First-principles data

pristine (100) surface of TiN, trimethylindium adsorbed on a full inhibitor layer of aniline (bound by aniline → C6H6N* + ½ H2; 4.5 per nm²), 1.78 nm² surface unit cell by r2SCAN+rVV10 → shortest distance from the molecule's In to an inhibitor's C 2.91 angstrom, height of the precursor's In relative to the undisturbed layer's topmost non-H atom 2.4 angstrom, net Bader charge on the adsorbed molecule -0.03 e